First-principles data

Ca3W2N6(101) slab (I4/mmm), d_slab = 3.8 Å; LDA (remark: doubtful: it includes the strain energy of another functional's geometry); E_surf: 1.3 J/m^2
ordered In0.8Al0.2P0.2As0.8 (Cm), neutral Al on the In site (Al(In)) (site 4 of 4), 30 atoms per supercell, pure elements as reference; MACE-MPA-0 (machine-learned potential); formation energy E_f: -0.4 eV